AgCu₈ [R-3] by PET-OMat-S (machine-learned potential) (remark: without LO-TO splitting) -> ω_max(Γ) 220 cm-1
BaCd₂Rh₃ [P6/mmm] by PBEsol (remark: without LO-TO splitting) -> ω_max(Γ) 239 cm-1
N₄NbZr₄ [I4/m] by MACE-MPA-0 (machine-learned potential) (remark: without LO-TO splitting) -> ω_max(Γ) 484 cm-1
AuIn₃P₂Te₂ [P-4m2] by PBEsol (remark: without LO-TO splitting) -> ω_max(Γ) 298 cm-1